First-principles data

| Compound | Symmetry | Case | Functional | Remark | Result |
|---|---|---|---|---|---|
| BaCa2Ga4 | Immm | - | GGA-PBEsol | - | heat of formation -0.45 eV per atom |
| O2Sb2Se | Immm | - | GGA-PBEsol | without LO-TO splitting | highest Γ-point phonon frequency 285 1/cm |
| Co4GaSc5 | P4/mmm | +0.8% strain applied along the [100] axis | SevenNet-l3i5 (machine-learned potential) | - | volume 16.1 A^3/atom |
| Be2F8K2Sr | R-3m | - | HSE06 hybrid DFT | - | unit cell dimension a 5.442 angstrom; c lattice constant 20.57 angstrom; density ρ 3.171 g cm⁻³; ⟨d_NN⟩ 1.780 angstrom |